Simulation summary

formula	functional	remark	enthalpy change of the reaction at 298 K [kJ mol⁻¹]
gas-phase protolysis TiCpCl3 + HCOOH → Ti(HCOO)CpCl2 + HCl	PW6B95-D3(BJ)//ωB97X-D3(BJ)	the same calculation in ωB97M-V missed its lab check on transition metals' reaction enthalpies	20.1
gas-phase formation of Hf(CH₃O)Cl₃ and HCl from HfCl₄ and CH₃OH by protonolysis	PBE0-D3(BJ)//ωB97X-D3(BJ)	the same calculation in ωB97M-V missed its lab check on transition metals' reaction enthalpies	-1.6